r2SCAN+rVV10 predicts that the reaction Hf(C2H5)2* + F* + C2H6(g) → Hf(C2H5)3* + HF(g) at a top Hf atom (originally bonded to 6 F) on amorphous HfF4 (A = 1.39 nm² per surface cell) (remark: not checked against measurements; one site of one small amorphous model) has a reaction energy of ligand uptake of 2.95 eV.
HSE06 on r2SCAN geometries gives an O atom (of a hydroxyl; neighbours Zn at 2.03 Å (which has 5 O), In at 2.11 Å (6 O), Zn at 2.23 Å (6 O); H at 0.967 Å; 0.97 Å from the defect) at interstitial H (charge +1; as a hydroxyl; nearest metals Zn at 2.4 Å, In at 2.4 Å, Zn at 2.5 Å, Zn at 2.7 Å and Zn at 2.7 Å) in amorphous In-Ga-Zn oxide (In:Ga:Zn = 1:3:2) (remark: such values missed their lab check; a learned potential made the glass) a ¹⁷O quadrupole coupling constant (C_Q) of -6.62 MHz and a η (EFG) of 0.77.
ωB97M-V//ωB97X-D3(BJ) predicts that gaseous Ge(NCO)4 (name: tetrakis(isocyanato)germane) has a root-mean-square (RMS) radius of the orbital occupied by the extra electron in the geometry-optimized anion of 2.2 Å.
r2SCAN meta-GGA predicts that germanium at the coincidence-lattice interface of copper (111) with the (0001) face of β-phase Si3N4 (one impurity atom per 0.50 nm², near-coincidence match of 9:1 surface cells, in-plane rotation 0°, misfit accommodated by straining Si3N4 -0.3% and -0.3%) (remark: not checked against measurements; an idealized interface, with no sites tried inside the Si3N4; the conductor would break within itself first; the fracture surfaces are metastable) has a ΔE_seg (free surface) for a solute moving from a bulk Cu substitutional site onto the Cu fracture surface, negative if bound of -0.96 eV.
PBE0-D3(BJ)//ωB97X-D3(BJ) gives the gas-phase dissociative ionization e⁻ + GaCl3(thf) → GaCl3 + THF⁺ + 2 e⁻ (thf: tetrahydrofuran) (remark: not checked against measurements) a thermochemical threshold at 0 K of 10.21 eV.
HSE06 hybrid DFT gives a Ga dangling bond back-bonded to three N atoms near the interface of Si3N4 on the polar faces of Al0.25Ga0.75N (0.6 Å into the Al0.25Ga0.75N from interface 1, the metal face, (0001), of Al0.25Ga0.75N against Si3N4, Fermi level at the VBM of Al0.25Ga0.75N, against H2 molecules) (remark: one site in one model; not checked against measurements) a ΔEf (q = +1) from the H-terminated site of -1.67 eV and a ΔEf (q = 0) from the H-terminated site of 1.22 eV.
r2SCAN meta-GGA predicts that S on O's site next to interstitial O in α-quartz SiO2 (P3221) (charge 0) (remark: such values missed their lab check; the frozen core may make Si's shifts 10 to 20% too large) has an initial-state Si 2p BE shift vs. pristine bulk (one atom, 2.1 Å from defect center) of -0.15 eV, an initial-state Si 2p BE shift vs. pristine bulk (one atom, 2.7 Å from defect center) of -0.17 eV, an initial-state Si 2p core-level binding-energy shift relative to the perfect crystal (single atom 3.5 Å from the defect center, lower value of the 2 inequivalent sites at that distance) of -0.08 eV and a Si 2p BE(defective) − BE(pristine), initial state only, single atom, higher-valued of 2 kinds of site at 3.5 Å from the defect centre of 0.03 eV.
LAK on r2SCAN geometries predicts that an In atom (neighbours O at 2.07, 2.09, 2.11, 2.13 and 2.36 Å; nearest metal In at 3.26 Å; 1.96 Å from the defect) at an O vacancy holding one H (charge 0; as H on metal; the missing O was bonded to 4 In; nearest metals In at 1.9 Å, In at 2.0 Å, In at 2.4 Å, In at 3.8 Å and In at 3.8 Å) in non-crystalline In-Ga oxide of metal composition In:Ga = 3:1 (remark: not checked against measurements; a learned potential made the glass; it may ionize in a larger cell; the isotropic part lacks core polarization; this form is never the stable one in HSE06) has an isotropic hyperfine interaction with the indium-115 nucleus of 405 MHz, a principal hyperfine parameter Aii of ¹¹⁵In (smallest in magnitude) of 383 MHz, a principal hyperfine parameter Aii of ¹¹⁵In (second largest in magnitude) of 387 MHz and a ¹¹⁵In hyperfine coupling tensor principal component (largest in magnitude) of 445 MHz.
r2SCAN+rVV10 gives NH2 adsorbed on hydroxylated wurtzite ZnO(10-10), with 3.0 terminal OH, 3.0 bridging OH and 3.0 H2O per nm² (coverage 0.75 per nm², intact) a deformation energy of the substrate of 0.34 eV, a ΔE_def of the adsorbate of 0.02 eV, an interaction energy between the deformed adsorbate and the deformed surface of -0.89 eV, a nonlocal dispersion contribution to the adsorption energy of -0.15 eV, a change in vibrational zero-point energy (ZPE) due to adsorption of 0.14 eV and a largest harmonic wavenumber of the adsorbed species of 3505 1/cm.
r2SCAN meta-GGA predicts that a suspended 0.94 nm diameter [111]-oriented nanowire of cubic titanium(III) nitride (Fm-3m) (54-atom Ti27N27 repeat unit, axial transport at 300 K) (remark: not checked against measurements; magnetic here, unlike the bulk, perhaps spuriously; functionals differ widely on its moments; the k-mesh may miscount a channel) has a ballistic Landauer conductance at μ − EF = -0.2 eV of 3.39 G₀, a ballistic Landauer conductance at μ − EF = -0.1 eV of 2.29 G₀, a ballistic Landauer conductance at μ − EF = +0.1 eV of 2.02 G₀ and a ballistic Landauer conductance at μ − EF = +0.2 eV of 2.56 G₀.
r2SCAN-D4//ωB97X-D3(BJ) gives the dissociative attachment process e + HfF4 → F⁻ + HfF3 in the gas phase (remark: not checked against measurements) a thermochemical threshold at 0 K of 3.62 eV.
transition-state theory on RPBE//r2SCAN+rVV10 predicts that the reaction Ga (second layer) + Si (top layer) → Ga (top layer) + Si (second layer) (direct exchange between the top two layers; the two bonded atoms swap places directly, with no adatom or vacancy to help) on clean strained Si(001)-(2×1), ε∥ = −1.5% (lateral cell area of 2.29 nm²) (remark: not checked against measurements; its electronic state is in doubt) has a decadic logarithm of the kinetic constant in 1/s for an intermediate crossing the barrier at 400 °C of 7.4, a decadic logarithm of the kinetic constant in 1/s for an intermediate crossing the barrier at 600 °C of 8.7, a decadic logarithm of the kinetic constant in 1/s for an intermediate crossing the barrier at 800 °C of 9.6 and a decadic logarithm of the kinetic constant in 1/s for an intermediate crossing the barrier at 1000 °C of 10.2.
PBEsol + Boltzmann transport with a constant mean free path gives NiGa5 (I4/mcm) (r2SCAN structure) (remark: not checked against measurements) a transverse orbital magnetoresistance ratio averaged over three axes for field times mean free path of 100 T nm of 4.1 %, a transverse orbital magnetoresistance ratio averaged over three axes for field times mean free path of 1000 T nm of 100 %, a three-axis-averaged longitudinal orbital magnetoresistance at Bλ = 100 T·nm of 2.1 % and a three-axis-averaged longitudinal orbital magnetoresistance at Bλ = 1000 T·nm of 30 %.
r2SCAN+rVV10 predicts that pyridine adsorbed on Si(111), with one H on each top Si atom (0.87 intact molecules per nm²) has a deformation energy of the substrate of 0.01 eV, a ΔE_def of the adsorbate of 0.00 eV, an interaction energy between the deformed adsorbate and the deformed surface of -0.31 eV and a nonlocal dispersion contribution to the adsorption energy of -0.22 eV.
r2SCAN meta-GGA predicts that an O atom (bonded to 1 Ga and 2 Zn at 1.86 to 1.90 Å) in amorphous InGaZnO4 (cooled at 3 K/ps) (defect-free, quenched sample 4) (remark: such values missed their lab check; a learned potential made the glass) has a ¹⁷O quadrupole coupling constant (C_Q) of 4.04 MHz and a η (EFG) of 0.58.
DFT (PBEsol) gives interstitial H at the coincidence interface of Si-terminated NiSi2(111) with Ti-terminated TiN(111) (one solute atom per 0.88 nm², matched at 7:12 surface cells, rotated by 10.9°, TiN strained by -2.8% and -2.8%) (remark: the same calculation in r2SCAN missed its lab check; an idealized interface, with no sites tried inside the TiN; the conductor would break within itself first) a solute-induced change in the work of separation per solute atom in the Rice-Wang model, solute on the TiN side after fracture (negative = embrittling) of -0.97 eV.
r2SCAN-D4//PBE0-D3(BJ) predicts that the gas-phase reaction Ge(tBu)Cl3 → GeHCl3 + Me2C=CH2 (remark: not checked against measurements) has an enthalpy of activation at 298 K (one step) of 341.8 kJ/mol.
ωB97X-D3(BJ) predicts that the product adduct in the gas-phase ligand-exchange reaction of InCl3 with BH3 to give InHCl2 and BH2Cl (in the singlet electronic state) has a B-Cl bond distance (bond that forms during the reaction) of 1.96 Å and a MBO(B–Cl) for the bond formed during the reaction of 0.79.
B3LYP-D4/C-PCM gives the transition state of the first step in aqueous-phase Ge-Si cleavage of the SiGe model compound Ge(OH)3-SiH3 by H2O (3 further explicit waters, in pure water, associative path; at this point: Ge-O forms and 2 H transfers) an interatomic distance r(Ge-Si) for the bond to the departing group of 2.400 Å, a magnitude of the imaginary vibrational frequency of 746 1/cm, a r(Ge–O, forming) of 1.990 Å and a ∠(incoming group···central atom–leaving group) of 90 °.
rev-vdW-DF2 predicts that CH2CHCO* → CHCHCO* + H* on Ru(0001) has a C–H distance in the transition state, breaking bond of 1.56 Å, a magnitude of the TS imaginary frequency with the slab atoms held fixed of 804 1/cm, a net atomic Bader charges summed over the adsorbate in the transition state of -0.89 e and a zero-point vibrational energy correction to the forward reaction barrier of -0.12 eV.
r2SCAN+rVV10 predicts that a C atom (bonded to O and Co, and to Co of the surface) of intact adsorbed CoCp(CO)2 on bare CoSi2(111), ending in a Si-Co-Si trilayer (coverage 0.91 per nm²) (remark: partly dissociated, with a bond stretched by over 18%) has a bond length d(C-O) of 1.18 Å, a bond length d(C-Co) of 2.07 Å, an interatomic distance of the C-Co bond (adsorbate to substrate) of 1.80 Å and a height h above the top non-H atom of the adsorbate-free slab of 1.6 Å.
r2SCAN+rVV10 predicts that AlMe2Cl adsorbed on the bare Ir(111) surface (0.98 intact molecules per nm²) (remark: partly dissociated, with a bond stretched by over 18%) has a deformation energy of the substrate of 0.36 eV, a ΔE_def of the adsorbate of 2.64 eV, an interaction energy between the deformed adsorbate and the deformed surface of -5.43 eV and a nonlocal dispersion contribution to the adsorption energy of -0.60 eV.
LAK predicts that hexagonal TaSnS2 (P6_3/mmc) (r2SCAN lattice parameters and atomic positions) has a resistivity–mean free path product for transport along a, constant-λ approximation of 17.5 ×10⁻¹⁶ Ω m², a resistivity–mean free path product for transport along c, constant-λ approximation of 63.6 ×10⁻¹⁶ Ω m² and a resistivity-mean free path product ρλ in the constant-λ approximation (from the orientationally averaged conductivity) of 23.0 ×10⁻¹⁶ Ω m².
ωB97M-V//ωB97X-D3(BJ) predicts that the gas-phase dissociative electron attachment e⁻ + TaO2I → TaO2⁻ + I (remark: not checked against measurements) has a thermochemical threshold at 0 K of 0.87 eV.